Simulation summary

DFT (LDA) run on ordered Cd0.25Hg0.75Te (space group R3m), (11-20) surface, t_film = 6.9 Å finished: theoretical band gap Eg = 1.17 eV
DFT-HSE06 run on NaPoSe2 (space group I41/amd), (101) surface, t_film = 5.3 Å finished: theoretical band gap Eg = 0.00 eV
DFT-HSE06 run on Sr5N2S2 (space group C2/m), (010) surface, t_film = 9.7 Å finished: theoretical band gap Eg = 1.48 eV
HSE12 run on Hf3S5Te (space group P31m), free-standing 2D crystal, 1L nanosheet finished: theoretical band gap Eg = 1.86 eV
mBEEF run on HgPd2MgSr (space group F222) finished: theoretical band gap Eg = 0.00 eV
DFT-HSE06 run on Mg2CaS3 (space group Immm), (010) surface, t_film = 8.1 Å finished: theoretical band gap Eg = 4.10 eV
DFT-PBEsol run on CaZn2Al2 (space group I4/mmm), (100) surface, 8.2 Å film finished: theoretical band gap Eg = 0.00 eV
DFT-HSE06 run on Sr4Ba3 (space group I4/mmm) finished: theoretical band gap Eg = 0.00 eV